Calculations on tetragonal AgPb₄O₄Cl (P4/n) with r2SCAN meta-GGA yield a r2SCAN band gap without spin-orbit coupling of 2.54 eV. With r2SCAN meta-GGA, we obtain for monoclinic TlC₃ON₃ (C2/c) a r2SCAN band gap without spin-orbit coupling of 1.78 eV. Calculations on trigonal LaSiBO₅ (P3₁) with r2SCAN meta-GGA yield a r2SCAN band gap without spin-orbit coupling of 5.19 eV. With r2SCAN meta-GGA, we obtain for orthorhombic BaAgP₃O₉ (P2₁2₁2₁) a r2SCAN band gap without spin-orbit coupling of 3.73 eV. Calculations on orthorhombic Rb₃AcO₃ (Imma) with r2SCAN meta-GGA yield a r2SCAN band gap without spin-orbit coupling of 1.22 eV. Calculations on SrMg3SiN4 (I41/a) with r2SCAN meta-GGA yield a r2SCAN band gap without spin-orbit coupling of 3.16 eV. In the lab, SrMg3SiN4 (I41/a) shows a band gap of 3.9 eV (approximate). With r2SCAN meta-GGA, we obtain for Ba3Hf2O5S2 (I4/mmm) a r2SCAN band gap without spin-orbit coupling of 3.01 eV. With r2SCAN meta-GGA, we obtain for tetragonal Ag₂CdTiS₄ (I4̄2m) a r2SCAN band gap without spin-orbit coupling of 1.05 eV. Calculations on monoclinic BaTa₂O₆ (C2/m) with r2SCAN meta-GGA yield a r2SCAN band gap without spin-orbit coupling of 4.51 eV. When BaTa2O6 (orthorhombic) is measured, the band gap is 4.1 eV. Calculations on triclinic Li₇SbO₆ (P1) with r2SCAN meta-GGA yield a r2SCAN band gap without spin-orbit coupling of 4.53 eV. Calculations on monoclinic TlAg₂RhCl₈ (P2/m) with r2SCAN meta-GGA yield a r2SCAN band gap without spin-orbit coupling of 0.52 eV. Calculations on orthorhombic LiBiMgO₄ (Imma) with r2SCAN meta-GGA yield a r2SCAN band gap without spin-orbit coupling of 1.77 eV. Calculations on Li8N2Te (I41md) with r2SCAN meta-GGA yield a r2SCAN band gap without spin-orbit coupling of 2.97 eV. Calculations on triclinic (NH₄)₂(N₂H₆)(SO₄)₂ (P1̄) with r2SCAN meta-GGA yield a r2SCAN band gap without spin-orbit coupling of 6.15 eV. With r2SCAN meta-GGA, we obtain for monoclinic ZnSeO₃ (C2/m) a r2SCAN band gap without spin-orbit coupling of 3.43 eV. Calculations on BaCa6O(PO4)4 (R-3m) with r2SCAN meta-GGA yield a r2SCAN band gap without spin-orbit coupling of 5.00 eV. With r2SCAN meta-GGA, we obtain for orthorhombic Cs₂AuBrF₈ (Immm) a r2SCAN band gap without spin-orbit coupling of 2.74 eV. Calculations on orthorhombic Ca₂ScAlSe₅ (Cmc2₁) with r2SCAN meta-GGA yield a r2SCAN band gap without spin-orbit coupling of 1.81 eV. With r2SCAN meta-GGA, we obtain for KMoO2(PO4) (Fddd) a r2SCAN band gap without spin-orbit coupling of 3.16 eV. Calculations on monoclinic RbHC₄O₄Cl₆ (C2/c) with r2SCAN meta-GGA yield a r2SCAN band gap without spin-orbit coupling of 4.66 eV. With r2SCAN meta-GGA, we obtain for monoclinic Al₂TeSCl₂ (Cm) a r2SCAN band gap without spin-orbit coupling of 2.79 eV. With r2SCAN meta-GGA, we obtain for monoclinic Cs₄AsBr (C2/c) a r2SCAN band gap without spin-orbit coupling of 0.20 eV. With r2SCAN meta-GGA, we obtain for rhombohedral PaSbH₂ (R3̄m) a r2SCAN band gap without spin-orbit coupling of 0.38 eV. With r2SCAN meta-GGA, we obtain for triclinic C₁₅H₁₅N₃OS (P1̄) a r2SCAN band gap without spin-orbit coupling of 2.58 eV. Calculations on monoclinic Rb₂AuH₃ (C2/c) with r2SCAN meta-GGA yield a r2SCAN band gap without spin-orbit coupling of 1.36 eV. Calculations on monoclinic LiSr₂ReN₄ (P2₁/m) with r2SCAN meta-GGA yield a r2SCAN band gap without spin-orbit coupling of 2.20 eV. Calculations on trigonal CsAgB₂Cl₈ (P3̄) with r2SCAN meta-GGA yield a r2SCAN band gap without spin-orbit coupling of 4.65 eV. Calculations on SrMg2I6 (C2/m) with r2SCAN meta-GGA yield a r2SCAN band gap without spin-orbit coupling of 3.95 eV. With r2SCAN meta-GGA, we obtain for trigonal Cs₃LaNb₂O₈ (P3̄m1) a r2SCAN band gap without spin-orbit coupling of 4.91 eV. Calculations on monoclinic AgBSe₂ (Cc) with r2SCAN meta-GGA yield a r2SCAN band gap without spin-orbit coupling of 1.37 eV. Calculations on orthorhombic BaO₃ (Aea2) with r2SCAN meta-GGA yield a r2SCAN band gap without spin-orbit coupling of 2.99 eV. With r2SCAN meta-GGA, we obtain for monoclinic Ag₂HgSnTe₂S₂ (C2) a r2SCAN band gap without spin-orbit coupling of 0.24 eV.